Computed values

AlMe2(OiPr) adsorbed on Si(111), with one H on each top Si atom, coverage 0.87 per nm², intact by ωB97M-V//r2SCAN+rVV10 (remark: not checked against measurements; counts from the monomer, though the vapour can be largely dimers) → E_ad (negative values indicate attraction to the surface) -0.56 eV
NH₃ on GaN(10-10) (F on every top Ga, H on every top N, one each), coverage 1.01 per nm², intact by ωB97M-V//r2SCAN+rVV10 (remark: not checked against measurements) → E_ad (negative values indicate attraction to the surface) -0.67 eV